Simulation summary

Q: What does DFT-PBEsol give for the beta-N₄Si₃ (0001) surface (7.3 Å slab)?
A: The valence band maximum below the vacuum level is 5.82 eV.

Task: estimate the DFT-PBE result for the ordered Ta₀.₅Nb₀.₅As₀.₅P₀.₅ (100) surface [No. 44] (5.0 Å slab).
Answer: N(E) within ~0.2 eV of EF 0.718 states/eV per atom

Task: estimate the DFT-PBE result for a gallium atom occupying an aluminum lattice site (4-fold site) in theta-Al₂O₃ (1 in every 12 substituted).
Answer: a-axis length 11.97 Å, b 2.949 Å, lattice constant c 5.689 Å, doped-site bond distance d_avg, averaged over the 4 nearest neighbours 1.854 Å and volume change per atom 0.942 %

Task: estimate the PBE+D3(BJ) result for a two-dimensional crystal of SeTeZr [No. 156] (1 layer thick).
Answer: mean nearest-neighbour distance 2.755 Å, out-of-plane distance between the outermost atoms 3.411 Å and a-axis length 3.827 Å

Q: What does revPBE+D3 give for the wurtzite GaP (101̄0) surface [No. 186] (13.4 Å slab)?
A: The conduction band minimum below the vacuum level is 3.65 eV.
When GaP (F-43m) is measured, the electron affinity is 4 eV (300 K).

Q: What does DFT-PBEsol give for a neutral magnesium monovacancy (site 3 of 3) in ordered Mg₀.₇₅Cd₀.₂₅F₂ [No. 47] (36-site supercell)?
A: The largest single-site spin moment (m_max) is 0.234 μB.

Task: estimate the r²SCAN+D3(BJ)-ATM result for a neutral native nitrogen interstitial in anti-NiAs-type NNb (N-rich case, periodic cell with 36 atoms).
Answer: formation energy E_f 4.44 eV

Q: What does DFT-PBEsol give for CdMgO₃Zn [No. 11]?
A: The formation energy from the elements is -1.71 eV atom⁻¹.

Q: What does PET-OMat-S (machine-learned potential) give for a neutral platinum-on-tungsten antisite defect in MoPt2-type Pt₂W (Pt-rich case, periodic cell with 27 atoms)?
A: The formation energy E_f is -0.29 eV.

Task: estimate the DFT-PBE result for the AlTa (110) surface [No. 123] (7.9 Å slab).
Answer: N(E) within ~0.2 eV of EF 0.608 states/eV per atom

Task: estimate the DFT-r2SCAN result for a neutral germanium monovacancy in beta-Ge₃N₄ (28-site supercell).
Answer: total magnetic moment per cell 4 μB and largest single-site spin moment (m_max) 0.353 μB

Q: What does DFT-PBEsol give for an yttrium atom occupying a zirconium lattice site (site 1 of 2) in ordered Hf₀.₂₅Zr₀.₇₅O₂ [No. 121] (1 in every 12 substituted) (remark: doubtful: the moment doesn't fit the electron count, so bands are partly filled on this k-mesh)?
A: The total magnetic moment per cell is 0.894 μB and the largest single-site spin moment (m_max) is 0.048 μB.

Q: What does HSE06@PBE give for ordered ZnS₀.₅Te₀.₅ [No. 160]?
A: The calculated widest band gap in the vicinity of the Fermi level is 1.035 eV and the calculated energy gap between occupied and unoccupied states is 1.035 eV.
Measurements on ZnS0.5Te0.5 (alloy) find a band gap of 2.36 eV.

Task: estimate the DFT-PBE result for a neutral S vacancy (site 1 of 2) in Zn3S2Se [Cm] (under +1.2% of biaxial strain in the (11-20) plane ({110} on the underlying cubic axes), 24-atom cell, from the pure elements).
Answer: formation energy E_f 3.67 eV

Task: estimate the DFT-PBE result for a neutral sodium monovacancy in AsCuNa [No. 194] (24-site supercell).
Answer: mean outward displacement of first-shell atoms from the defect site 0.000 Å and largest displacement magnitude among host-lattice atoms 0.025 Å

Q: What does DFT-PBE give for a neutral gallium-on-phosphorus antisite defect (next to 4 Al) in ordered Ga₀.₆Al₀.₄P₀.₄As₀.₆ [No. 160] (30-site supercell)?
A: The mean outward displacement of first-shell atoms from the defect site is 0.069 Å and the largest displacement magnitude among host-lattice atoms is 0.102 Å.